## monoclinic CaB₂S₃O₁₃ [P2₁/m, no. 11]
HSE06 results
calculated bandgap energy: 8.58 eV

## monoclinic Na₂Cu(SO₄)₂·6H₂O [P2₁/c, no. 14]
r²SCAN results
first-neighbor distance r(H–O): 0.97 Å
first-neighbor distance r(S–O): 1.47 Å
first-neighbor distance r(Cu–O): 1.94 Å
first-neighbor distance r(Na–O): 2.36 Å

## Y7SiS5 [Cmcm]
r²SCAN results
main component V_zz of the EFG tensor at Si: -3.04 ×10²¹ V/m²
electric field gradient asymmetry η at the silicon nucleus: 0.88

## trigonal CrAlAsO₆ [P3̄1c, no. 163]
r2SCAN+U results
logarithmic volume derivative of the magnetic moment: 1.35
incompressibility K: 217 GPa

## tetragonal CePo₂ [P4/nmm, no. 129]
r2SCAN+rVV10 results
atomic volume: 33.9 Å³/atom

## trigonal ordered W₀.₅Mo₀.₅TeSe [P3m1, no. 156]
HSE06 results
calculated bandgap energy: 0.65 eV

## hexagonal GaScS₂ [P6₃/mmc, no. 194]
r²SCAN results
mean Bader atomic volume of scandium: 10.1 Å³
mean Bader atomic volume of gallium: 20.9 Å³
mean Bader atomic volume of sulfur: 26.5 Å³

## orthorhombic In₃Ag₉Sr₂ [Cmcm, no. 63]
r²SCAN results
plasma energy: 3.73 eV
root mean square (RMS) electron velocity on the Fermi surface: 5.85 ×10⁵ m/s
ρλ: 22.3 ×10⁻¹⁶ Ω m²
smallest principal plasma frequency: 3.54 eV
largest principal plasma frequency: 3.87 eV
figure of merit ρλ along the optimal transport axis: 20.9 ×10⁻¹⁶ Ω m²

## triclinic TiTl₂KBr₆ [P1̄, no. 2]
r2SCAN+U+rVV10 results
main component V_zz of the EFG tensor at K: 1.36 ×10²¹ V/m²
electric field gradient asymmetry η at the potassium nucleus: 0.08
modulus of the potassium nuclear quadrupole coupling e²Qq/h: 1.98 MHz
highest K NQR frequency: 0.993 MHz
main component V_zz of the EFG tensor at Tl: 2.97 ×10²¹ V/m²
electric field gradient asymmetry η at the thallium nucleus: 0.33

## YMg4Cu [Cmmm]
r²SCAN results
electron occupation of the 4d subshell per yttrium atom: 2.5
mean energy of the filled yttrium 4d states measured from the Fermi level: -1.62 eV
electron occupation of the 3d subshell per copper atom: 9.8
mean energy of the filled copper 3d states measured from the Fermi level: -3.26 eV

## triclinic Ba₃P₄O₁₃ [P1̄, no. 2]
r2SCAN shifted to the HSE06 gap results
long-wavelength limit of the optical refractive index n_∞: 1.63
high-frequency dielectric constant: 2.65
refractive index n (λ = 589 nm): 1.64
static electronic birefringence: 0.011
birefringence value (Δn) at λ = 589 nm: 0.012
Abbe number: 76

## hexagonal Ir₆CoCr [P6̄m2, no. 187]
r²SCAN results
atomic volume: 13.7 Å³/atom

## monoclinic C₁₄H₁₇NO₃ [Cc, no. 9]
r2SCAN+rVV10 results
energy separation between the two highest valence bands: 0.00 eV

## monoclinic BiY₆As₃Se₂ [C2/m, no. 12]
r2SCAN+rVV10 results
average Y Bader charge: 1.77 e
average Bi Bader charge: -1.69 e
average As Bader charge: -1.95 e
average Se Bader charge: -1.53 e

## tetragonal WMgEu₂O₆ [I4/m, no. 87]
r²SCAN results
magnetic moment: 1.40 μB per atom

## Sr2RhIrIn4 [Amm2]
r²SCAN results
plasma energy: 4.20 eV
root mean square (RMS) electron velocity on the Fermi surface: 5.94 ×10⁵ m/s
ρλ: 17.4 ×10⁻¹⁶ Ω m²
smallest principal plasma frequency: 3.05 eV
largest principal plasma frequency: 4.79 eV
figure of merit ρλ along the optimal transport axis: 13.1 ×10⁻¹⁶ Ω m²